Simulation summary

GGA-PBEsol predicts that TaNi2Si2 (space group I4/mmm) has a C33 of 336.1 GPa, a C44 of 90.55 GPa, a direction-averaged Drude plasma frequency of 4.014 eV, a free-carrier plasma energy in the ab plane of 3.681 eV, a Drude ħω_p (c-axis component) of 4.607 eV and a product of resistivity and electron mean free path, averaged over directions of 13.21 10⁻¹⁶ Ω m².